Formula & Method & Remark & Result \\
\hline
Fm-3m AgCl(110) on C2/c NdNbO4(010) & r²SCAN+rVV10 & - & work of interfacial separation 0.627 J m-2; shortest interfacial contact distance 2.32 angstrom; interface dipole potential 0.315 eV \\
P42/nmc ZrO2(100) on F-43m CdTe(110) & r²SCAN+rVV10 & - & work of interfacial separation 0.682 J m-2; shortest interfacial contact distance 2.23 angstrom; interface dipole potential -0.989 eV \\
Pnma GeSe(001) on I-42d MgSiAs2(100) & r²SCAN+rVV10 & - & work of interfacial separation 0.797 J m-2; shortest interfacial contact distance 2.36 angstrom; interface dipole potential -0.710 eV \\
strontium titanate (100) covered by ruthenium ditelluride (100) & r²SCAN+rVV10 & - & work of interfacial separation 0.437 J m-2; shortest interfacial contact distance 2.98 angstrom; interface dipole potential -0.175 eV \\
t-HfO$_2$(001) covered by SrBi$_2$O$_4$(100), coincidence cell 2 & r²SCAN+rVV10 & - & work of interfacial separation 0.663 J m-2; shortest interfacial contact distance 2.04 angstrom; interface dipole potential -2.44 eV \\
tantalum diantimonide (10$\bar{1}$) covered by NdCd(111) & r²SCAN+rVV10 & - & work of interfacial separation 2.27 J m-2; shortest interfacial contact distance 2.97 angstrom; interfacial contact potential -2.31 eV \\
molybdenum phosphide (10$\bar{1}$0) covered by HgIn(11$\bar{2}$0), coincidence cell 2 & r²SCAN+rVV10 & - & work of interfacial separation 1.34 J m-2; shortest interfacial contact distance 2.63 angstrom; interfacial contact potential -1.38 eV \\
Fm-3m Al(100) on Pm-3m Sc3InN(100) & r²SCAN+rVV10 & - & work of interfacial separation 2.28 J m-2; shortest interfacial contact distance 2.05 angstrom; interfacial contact potential 0.993 eV \\
R-3m Ba3V2O8(01-12) on P-3m1 SrMg2As2(0001), fit 2 & r²SCAN+rVV10 & - & work of interfacial separation 0.845 J m-2; shortest interfacial contact distance 2.02 angstrom; interface dipole potential -1.42 eV \\
strontium sulfide (100) covered by lead(111) & r²SCAN+rVV10 & this method failed a lab check: work of separation & work of interfacial separation 0.487 J m-2 \\
titanium dioxide (100) (P4$_2$/mnm) covered by pentatungsten trisilicide (110) & r²SCAN+rVV10 & this method failed a lab check: work of separation & work of interfacial separation 1.64 J m-2 \\
barium oxide (100) covered by titanium aluminide (110) & r²SCAN+rVV10 & this method failed a lab check: work of separation & work of interfacial separation 1.57 J m-2 \\
P-1 In4Sn3O12(01-1) on P42/mnm TiO2(110) & r²SCAN+rVV10 & - & work of interfacial separation 1.15 J m-2; shortest interfacial contact distance 1.89 angstrom; interface dipole potential 0.0637 eV \\
germanium(100) covered by Ca$_2$ZnN$_2$(001) & r²SCAN+rVV10 & - & work of interfacial separation 0.843 J m-2; shortest interfacial contact distance 1.85 angstrom; interface dipole potential -2.52 eV \\
orthorhombic perovskite barium titanate (100) covered by osmium diphosphide (101) & r²SCAN+rVV10 & - & work of interfacial separation 1.71 J m-2; shortest interfacial contact distance 1.67 angstrom; interface dipole potential 0.352 eV \\
germanium(110) covered by RuIn$_3$(101) & r²SCAN+rVV10 & - & work of interfacial separation 2.09 J m-2; shortest interfacial contact distance 2.51 angstrom; interface dipole potential -0.271 eV \\